At the r²SCAN+rVV10 level, amorphous B:H (56 at.% B and 44 at.% H, 1.771 g/cm3) (remark: a learned potential made the glass; the glass is under strong stress) shows a harmonic vibrational heat capacity per unit mass at 500 K of 2.25 J/(g K) and a harmonic vibrational heat capacity per unit mass at 600 K of 2.52 J/(g K).
At the r²SCAN+rVV10 level, amorphous Si69Mg31 oxide (remark: a learned potential made the glass) shows a harmonic vibrational heat capacity per unit mass at 100 K of 0.274 J/(g K), a harmonic vibrational heat capacity per unit mass at 150 K of 0.438 J/(g K), a harmonic vibrational heat capacity per unit mass at 200 K of 0.574 J/(g K), a harmonic vibrational heat capacity per unit mass at 250 K of 0.686 J/(g K), a harmonic vibrational heat capacity per unit mass at 300 K of 0.777 J/(g K) and a harmonic vibrational heat capacity per unit mass at 400 K of 0.912 J/(g K).
At the r²SCAN+rVV10 level, amorphous Ta18.7Sc7.3Ti4.1La1.6O68.3 (remark: a learned potential made the glass) shows a harmonic vibrational heat capacity per unit mass at 100 K of 0.147 J/(g K), a harmonic vibrational heat capacity per unit mass at 150 K of 0.221 J/(g K), a harmonic vibrational heat capacity per unit mass at 200 K of 0.279 J/(g K), a harmonic vibrational heat capacity per unit mass at 250 K of 0.322 J/(g K), a harmonic vibrational heat capacity per unit mass at 300 K of 0.355 J/(g K) and a harmonic vibrational heat capacity per unit mass at 400 K of 0.397 J/(g K).
According to r²SCAN+rVV10, amorphous Si–Y–Al–O–N (28.2 at.% Si, 8.3 at.% Y, 5 at.% Al, 23.4 at.% O and 35.2 at.% N) (remark: a learned potential made the glass) has a harmonic vibrational heat capacity per unit mass at 500 K of 0.794 J/(g K) and a harmonic vibrational heat capacity per unit mass at 600 K of 0.843 J/(g K).
At the r²SCAN+rVV10 level, amorphous Hf31Al30Ti21Y18 oxide (remark: a learned potential made the glass) shows a harmonic vibrational heat capacity per unit mass at 100 K of 0.158 J/(g K), a harmonic vibrational heat capacity per unit mass at 150 K of 0.250 J/(g K), a harmonic vibrational heat capacity per unit mass at 200 K of 0.325 J/(g K), a harmonic vibrational heat capacity per unit mass at 250 K of 0.382 J/(g K), a harmonic vibrational heat capacity per unit mass at 300 K of 0.425 J/(g K) and a harmonic vibrational heat capacity per unit mass at 400 K of 0.481 J/(g K).
At the r²SCAN+rVV10 level, amorphous InSiAsS (atomic ratio In:Si:As:S = 10:13:6:71) (remark: a learned potential made the glass) shows a harmonic vibrational heat capacity per unit mass at 500 K of 0.556 J/(g K) and a harmonic vibrational heat capacity per unit mass at 600 K of 0.565 J/(g K).
According to r²SCAN+rVV10, amorphous GeTeS (atomic ratio Ge:Te:S = 43:17:40) (remark: a learned potential made the glass) has a harmonic vibrational heat capacity per unit mass at 500 K of 0.368 J/(g K) and a harmonic vibrational heat capacity per unit mass at 600 K of 0.371 J/(g K).
According to DFT-r2SCAN, non-crystalline Fe58B21Co16Zr5 (remark: a learned potential made the glass) has a harmonic vibrational heat capacity per unit mass at 100 K of 0.226 J/(g K), a harmonic vibrational heat capacity per unit mass at 150 K of 0.322 J/(g K), a harmonic vibrational heat capacity per unit mass at 200 K of 0.379 J/(g K), a harmonic vibrational heat capacity per unit mass at 250 K of 0.415 J/(g K), a harmonic vibrational heat capacity per unit mass at 300 K of 0.439 J/(g K) and a harmonic vibrational heat capacity per unit mass at 400 K of 0.466 J/(g K).
According to r²SCAN+rVV10, amorphous Ta12.2Zr11.9Hf7.2O68.7 (remark: a learned potential made the glass) has a harmonic vibrational heat capacity per unit mass at 500 K of 0.390 J/(g K) and a harmonic vibrational heat capacity per unit mass at 600 K of 0.404 J/(g K).
According to r²SCAN+rVV10, amorphous SiBN:H (23 at.% Si, 42 at.% B, 12 at.% N and 23 at.% H, 1.703 g/cm3) (remark: a learned potential made the glass) has a harmonic vibrational heat capacity per unit mass at 100 K of 0.277 J/(g K), a harmonic vibrational heat capacity per unit mass at 150 K of 0.469 J/(g K), a harmonic vibrational heat capacity per unit mass at 200 K of 0.655 J/(g K), a harmonic vibrational heat capacity per unit mass at 250 K of 0.826 J/(g K), a harmonic vibrational heat capacity per unit mass at 300 K of 0.975 J/(g K) and a harmonic vibrational heat capacity per unit mass at 400 K of 1.20 J/(g K).
According to r²SCAN+rVV10, amorphous Hf36Zr28Y20Sc16 oxide (remark: a learned potential made the glass) has a harmonic vibrational heat capacity per unit mass at 100 K of 0.151 J/(g K), a harmonic vibrational heat capacity per unit mass at 150 K of 0.233 J/(g K), a harmonic vibrational heat capacity per unit mass at 200 K of 0.296 J/(g K), a harmonic vibrational heat capacity per unit mass at 250 K of 0.343 J/(g K), a harmonic vibrational heat capacity per unit mass at 300 K of 0.376 J/(g K) and a harmonic vibrational heat capacity per unit mass at 400 K of 0.417 J/(g K).
At the r²SCAN+rVV10 level, amorphous Al38Si31B16Mg15 oxynitride with 30% N (remark: a learned potential made the glass) shows a harmonic vibrational heat capacity per unit mass at 100 K of 0.239 J/(g K), a harmonic vibrational heat capacity per unit mass at 150 K of 0.407 J/(g K), a harmonic vibrational heat capacity per unit mass at 200 K of 0.555 J/(g K), a harmonic vibrational heat capacity per unit mass at 250 K of 0.680 J/(g K), a harmonic vibrational heat capacity per unit mass at 300 K of 0.783 J/(g K) and a harmonic vibrational heat capacity per unit mass at 400 K of 0.934 J/(g K).
According to r²SCAN+rVV10, amorphous La–Zr–O–N (22.6 at.% La, 15 at.% Zr, 59.3 at.% O and 3.1 at.% N) (remark: a learned potential made the glass) has a harmonic vibrational heat capacity per unit mass at 500 K of 0.419 J/(g K) and a harmonic vibrational heat capacity per unit mass at 600 K of 0.429 J/(g K).
According to r²SCAN+rVV10, amorphous Si20.6P8.2Y3.9O67.4 (remark: a learned potential made the glass) has a harmonic vibrational heat capacity per unit mass at 500 K of 0.870 J/(g K) and a harmonic vibrational heat capacity per unit mass at 600 K of 0.925 J/(g K).
According to r²SCAN+rVV10, an amorphous solid of 10.0% Ga, 30.0% Ge, 60.0% Se by atoms (remark: a learned potential made the glass) has a harmonic vibrational heat capacity per unit mass at 100 K of 0.224 J/(g K), a harmonic vibrational heat capacity per unit mass at 150 K of 0.269 J/(g K), a harmonic vibrational heat capacity per unit mass at 200 K of 0.291 J/(g K), a harmonic vibrational heat capacity per unit mass at 250 K of 0.303 J/(g K), a harmonic vibrational heat capacity per unit mass at 300 K of 0.310 J/(g K) and a harmonic vibrational heat capacity per unit mass at 400 K of 0.318 J/(g K).
According to r²SCAN+rVV10, amorphous Si37B33Al30 oxide (remark: a learned potential made the glass) has a harmonic vibrational heat capacity per unit mass at 100 K of 0.285 J/(g K), a harmonic vibrational heat capacity per unit mass at 150 K of 0.443 J/(g K), a harmonic vibrational heat capacity per unit mass at 200 K of 0.580 J/(g K), a harmonic vibrational heat capacity per unit mass at 250 K of 0.696 J/(g K), a harmonic vibrational heat capacity per unit mass at 300 K of 0.794 J/(g K) and a harmonic vibrational heat capacity per unit mass at 400 K of 0.945 J/(g K).
According to r²SCAN+rVV10, amorphous Al15.4Si15.4Ca7.7O61.5 (remark: a learned potential made the glass) has a harmonic vibrational heat capacity per unit mass at 500 K of 0.956 J/(g K) and a harmonic vibrational heat capacity per unit mass at 600 K of 1.01 J/(g K).
At the DFT-r2SCAN level, amorphous CuTiNiN (atomic ratio Cu:Ti:Ni:N = 63:14:7:16) (remark: a learned potential made the glass; the alloy has partly unmixed; some cells are partly ordered) shows a harmonic vibrational heat capacity per unit mass at 500 K of 0.447 J/(g K) and a harmonic vibrational heat capacity per unit mass at 600 K of 0.454 J/(g K).
According to r²SCAN+rVV10, amorphous SiC0.613 (2.555 g/cm3) (remark: a learned potential made the glass) has a harmonic vibrational heat capacity per unit mass at 100 K of 0.206 J/(g K), a harmonic vibrational heat capacity per unit mass at 150 K of 0.384 J/(g K), a harmonic vibrational heat capacity per unit mass at 200 K of 0.538 J/(g K), a harmonic vibrational heat capacity per unit mass at 250 K of 0.661 J/(g K), a harmonic vibrational heat capacity per unit mass at 300 K of 0.757 J/(g K) and a harmonic vibrational heat capacity per unit mass at 400 K of 0.885 J/(g K).
According to r²SCAN+rVV10, amorphous GeTeS (atomic ratio Ge:Te:S = 26:16:58) (remark: a learned potential made the glass) has a harmonic vibrational heat capacity per unit mass at 100 K of 0.238 J/(g K), a harmonic vibrational heat capacity per unit mass at 150 K of 0.303 J/(g K), a harmonic vibrational heat capacity per unit mass at 200 K of 0.345 J/(g K), a harmonic vibrational heat capacity per unit mass at 250 K of 0.370 J/(g K), a harmonic vibrational heat capacity per unit mass at 300 K of 0.386 J/(g K) and a harmonic vibrational heat capacity per unit mass at 400 K of 0.404 J/(g K).
According to DFT-r2SCAN, amorphous CoFeNiB (atomic ratio Co:Fe:Ni:B = 62:14:7:17) (remark: a learned potential made the glass) has a harmonic vibrational heat capacity per unit mass at 100 K of 0.231 J/(g K), a harmonic vibrational heat capacity per unit mass at 150 K of 0.324 J/(g K), a harmonic vibrational heat capacity per unit mass at 200 K of 0.378 J/(g K), a harmonic vibrational heat capacity per unit mass at 250 K of 0.412 J/(g K), a harmonic vibrational heat capacity per unit mass at 300 K of 0.433 J/(g K) and a harmonic vibrational heat capacity per unit mass at 400 K of 0.458 J/(g K).
According to r²SCAN+rVV10, amorphous Al75Sr15La10 oxynitride with 36% N (remark: a learned potential made the glass) has a harmonic vibrational heat capacity per unit mass at 100 K of 0.202 J/(g K), a harmonic vibrational heat capacity per unit mass at 150 K of 0.323 J/(g K), a harmonic vibrational heat capacity per unit mass at 200 K of 0.427 J/(g K), a harmonic vibrational heat capacity per unit mass at 250 K of 0.510 J/(g K), a harmonic vibrational heat capacity per unit mass at 300 K of 0.574 J/(g K) and a harmonic vibrational heat capacity per unit mass at 400 K of 0.663 J/(g K).
At the r²SCAN+rVV10 level, amorphous GeSiSe (atomic ratio Ge:Si:Se = 14:23:63) (remark: a learned potential made the glass) shows a harmonic vibrational heat capacity per unit mass at 100 K of 0.226 J/(g K), a harmonic vibrational heat capacity per unit mass at 150 K of 0.277 J/(g K), a harmonic vibrational heat capacity per unit mass at 200 K of 0.309 J/(g K), a harmonic vibrational heat capacity per unit mass at 250 K of 0.328 J/(g K), a harmonic vibrational heat capacity per unit mass at 300 K of 0.340 J/(g K) and a harmonic vibrational heat capacity per unit mass at 400 K of 0.355 J/(g K).
According to r²SCAN+rVV10, amorphous Si45N21C18H16 at 2.093 g/cm³ (remark: a learned potential made the glass) has a harmonic vibrational heat capacity per unit mass at 100 K of 0.202 J/(g K), a harmonic vibrational heat capacity per unit mass at 150 K of 0.370 J/(g K), a harmonic vibrational heat capacity per unit mass at 200 K of 0.526 J/(g K), a harmonic vibrational heat capacity per unit mass at 250 K of 0.663 J/(g K), a harmonic vibrational heat capacity per unit mass at 300 K of 0.778 J/(g K) and a harmonic vibrational heat capacity per unit mass at 400 K of 0.946 J/(g K).
According to DFT-r2SCAN, amorphous FeCoB (atomic ratio Fe:Co:B = 72:15:13) (remark: a learned potential made the glass) has a harmonic vibrational heat capacity per unit mass at 100 K of 0.234 J/(g K), a harmonic vibrational heat capacity per unit mass at 150 K of 0.329 J/(g K), a harmonic vibrational heat capacity per unit mass at 200 K of 0.382 J/(g K), a harmonic vibrational heat capacity per unit mass at 250 K of 0.415 J/(g K), a harmonic vibrational heat capacity per unit mass at 300 K of 0.435 J/(g K) and a harmonic vibrational heat capacity per unit mass at 400 K of 0.459 J/(g K).
According to r²SCAN+rVV10, amorphous Ti23.9La11.3O64.8 (remark: a learned potential made the glass) has a harmonic vibrational heat capacity per unit mass at 100 K of 0.203 J/(g K), a harmonic vibrational heat capacity per unit mass at 150 K of 0.312 J/(g K), a harmonic vibrational heat capacity per unit mass at 200 K of 0.396 J/(g K), a harmonic vibrational heat capacity per unit mass at 250 K of 0.458 J/(g K), a harmonic vibrational heat capacity per unit mass at 300 K of 0.504 J/(g K) and a harmonic vibrational heat capacity per unit mass at 400 K of 0.561 J/(g K).
According to DFT-r2SCAN, amorphous W58Ta37Y5 (remark: a learned potential made the glass; some cells are partly ordered) has a harmonic vibrational heat capacity per unit mass at 100 K of 0.104 J/(g K), a harmonic vibrational heat capacity per unit mass at 150 K of 0.122 J/(g K), a harmonic vibrational heat capacity per unit mass at 200 K of 0.129 J/(g K), a harmonic vibrational heat capacity per unit mass at 250 K of 0.133 J/(g K), a harmonic vibrational heat capacity per unit mass at 300 K of 0.135 J/(g K) and a harmonic vibrational heat capacity per unit mass at 400 K of 0.137 J/(g K).
At the r²SCAN+rVV10 level, amorphous In79Sn13Ga8 oxide (remark: a learned potential made the glass) shows a harmonic vibrational heat capacity per unit mass at 500 K of 0.425 J/(g K) and a harmonic vibrational heat capacity per unit mass at 600 K of 0.437 J/(g K).
At the r²SCAN+rVV10 level, amorphous La16.6Si12.6Ti6.9O63.9 (remark: a learned potential made the glass) shows a harmonic vibrational heat capacity per unit mass at 100 K of 0.198 J/(g K), a harmonic vibrational heat capacity per unit mass at 150 K of 0.288 J/(g K), a harmonic vibrational heat capacity per unit mass at 200 K of 0.356 J/(g K), a harmonic vibrational heat capacity per unit mass at 250 K of 0.409 J/(g K), a harmonic vibrational heat capacity per unit mass at 300 K of 0.449 J/(g K) and a harmonic vibrational heat capacity per unit mass at 400 K of 0.504 J/(g K).
At the r²SCAN+rVV10 level, amorphous Al20.8Hf6.8La6Ti4.2O62.2 (remark: a learned potential made the glass) shows a harmonic vibrational heat capacity per unit mass at 100 K of 0.168 J/(g K), a harmonic vibrational heat capacity per unit mass at 150 K of 0.266 J/(g K), a harmonic vibrational heat capacity per unit mass at 200 K of 0.348 J/(g K), a harmonic vibrational heat capacity per unit mass at 250 K of 0.412 J/(g K), a harmonic vibrational heat capacity per unit mass at 300 K of 0.461 J/(g K) and a harmonic vibrational heat capacity per unit mass at 400 K of 0.527 J/(g K).
At the r²SCAN+rVV10 level, amorphous Si–Ca–O–N (27.5 at.% Si, 16.1 at.% Ca, 27.1 at.% O and 29.3 at.% N) (remark: a learned potential made the glass) shows a harmonic vibrational heat capacity per unit mass at 500 K of 0.902 J/(g K) and a harmonic vibrational heat capacity per unit mass at 600 K of 0.953 J/(g K).
At the r²SCAN+rVV10 level, amorphous Si–Al–La–O–N (20.7 at.% Si, 13.8 at.% Al, 6.1 at.% La, 36.3 at.% O and 23.2 at.% N) (remark: a learned potential made the glass) shows a harmonic vibrational heat capacity per unit mass at 100 K of 0.191 J/(g K), a harmonic vibrational heat capacity per unit mass at 150 K of 0.312 J/(g K), a harmonic vibrational heat capacity per unit mass at 200 K of 0.418 J/(g K), a harmonic vibrational heat capacity per unit mass at 250 K of 0.506 J/(g K), a harmonic vibrational heat capacity per unit mass at 300 K of 0.579 J/(g K) and a harmonic vibrational heat capacity per unit mass at 400 K of 0.683 J/(g K).